Simulation summary

Crystal	Space group	System	lab value	Functional	Remark	Result
Lu$_{4}$AuCu$_{2}$Ga	R-3m	on the lattice of Sc4AuCu2Ga	-	SOGGA	-	DOS within ~0.2 eV of E$_{F}$ 0.598 states/eV per atom
Ag$_{7}$Pt	C2/m	-	-	HISS	-	atomic volume 17.3 A^3/atom
Fe$_{6}$AlSnC$_{2}$	Fm-3m	-	-	HSE	-	DOS within ~0.2 eV of E$_{F}$ 0.251 states/eV per atom; spin polarisation in the vicinity of the Fermi level -64.77 %; largest local magnetic moment (spin contribution) 2.325 μB
PbGe$_{4}$O$_{9}$	C2	+2.4% uniaxial strain along [100]	-	LAK	doubtful	direction-averaged hole mass m$_{h}$ (harmonic mean) 3.078 m₀
Pt$_{4}$NiCu$_{5}$	P4/mmm	+1% biaxial strain in the (001) plane	-	DFT-LDA	-	magnetic moment per atom 0.00 Bohr magnetons per atom
Pb$_{3}$GeO$_{5}$	P-43m	-	-	HSE	-	formation energy -1.21 eV atom⁻¹
bunsenite (NiO)	-	+1.6% biaxial strain in the (001) plane	-	r²SCAN	not the ground state; doubtful: two programs disagree under PBEsol	magnetic moment per atom 1.00 Bohr magnetons per atom
Co3Ni	I4/mmm	-	-	PBEsol+DMFT	-	largest long-lived d-shell local moment in the paramagnetic state 0.946 μB; highest instantaneous on-site magnetic moment of the d electrons 1.661 μB; mass enhancement factor 2.549
ordered Pb$_{2}$CdTe$_{0.5}$S$_{0.5}$Se$_{2}$	C2	+1.6% biaxial strain in the (100) plane, other dimensions held	-	GGA-PBEsol	doubtful: the gap is so narrow that the bands may be inverted	conduction-band effective mass 0.17 m₀
KRuO$_{3}$	P2$_{1}$/c	-	-	r²SCAN	-	formation energy -1.35 eV atom⁻¹
ordered Cs$_{2}$Cd$_{0.5}$Zn$_{0.5}$Ge	C2/m	+3% biaxial strain in the (001) plane	-	GGA-PBEsol	-	atomic volume 39.3 A^3/atom
UAs$_{2}$	Pnma	+2.4% biaxial strain in the (100) plane	unstrained UAs2 (P4/nmm): ordered moment 1.6 μB (for U, 4.2 K)	HSE	-	DOS within ~0.4 eV of E$_{F}$ 0.130 states/eV per atom; spin polarisation in the vicinity of the Fermi level 40.61 %; largest local magnetic moment (spin contribution) 1.906 μB
Cs2InBiI6	Fm-3m	+1.5% biaxial strain in the (111) plane	-	HSE	-	lattice parameter a 12.70 angstrom; crystal density 4.382 g/cm^3; average nearest-neighbor distance ⟨d$_{NN}$⟩ 3.345 angstrom; shortest Bi–X distance (X in the first shell) 3.077 angstrom; maximum first-shell Bi–neighbour separation r$_{max}$ 3.077 angstrom; lattice strain perpendicular to the (111) planes -1.709 %
Ti$_{6}$RuCu	I4/mmm	-	-	PBEsol+DMFT	-	largest long-lived d-shell local moment in the paramagnetic state 0.163 μB; highest instantaneous on-site magnetic moment of the d electrons 1.673 μB; mass enhancement factor 1.188
RuB	P-6m2	-	-	optB88-vdW	-	atomic volume 10.3 A^3/atom
VP4	C2/c	+1% biaxial strain in the (100) plane	-	GGA-PBEsol	-	atomic volume 15.5 A^3/atom
WSe$_{2}$	P-6m2	+5.4% shear strain between [11-20] and [1-100]	-	r²SCAN+rVV10	-	average nearest-neighbor distance ⟨d$_{NN}$⟩ 2.514 angstrom; shortest Se–X distance (X in the first shell) 2.514 angstrom; maximum first-shell Se–neighbour separation r$_{max}$ 2.556 angstrom
TaHf7	I4/mmm	on the lattice of TaNb7	-	OFR2	-	DOS within ~0.2 eV of E$_{F}$ 1.300 states/eV per atom
C$_{8}$H$_{7}$ClO$_{2}$Ru	P-1	+3% biaxial strain in the (001) plane, other dimensions held	-	optB88-vdW	-	calculated E$_{g}$^dir 2.681 eV
ordered HfTe$_{0.25}$Se$_{0.75}$	C2	-1.6% biaxial strain in the (010) plane	-	DFT-LDA	-	calculated bandgap 0.00 eV
ordered Ti$_{0.5}$Zr$_{0.5}$N	P-6m2	-	-	DFT-LDA	-	DOS within ~0.2 eV of E$_{F}$ 0.287 states/eV per atom; ⟨v$_{F}$⟩ 4.184 10⁵ m/s
CsZnCoH₆	No. 149	-	-	DFT-LDA	-	direction-averaged hole mass m$_{h}$ (harmonic mean) 1.727 m₀; G$_{H}$ 17.04 GPa; E$_{Hill}$ 45.34 GPa; single-crystal elastic constant C11 88.28 GPa; single-crystal elastic constant C12 38.27 GPa
ordered YCo$_{2}$Si$_{0.5}$Ge$_{0.5}$	Amm2	spins alternating (100) planes	-	GGA-PBEsol	-	calculated bandgap 0.00 eV
BaCa$_{2}$Sn	Cmcm	+0.8% biaxial strain in the (001) plane	-	r²SCAN	-	lattice parameter a 5.211 angstrom; cell length b 13.69 angstrom; c-axis lattice parameter 9.024 angstrom; crystal density 3.469 g/cm^3; average nearest-neighbor distance ⟨d$_{NN}$⟩ 3.375 angstrom; shortest Ca–X distance (X in the first shell) 3.243 angstrom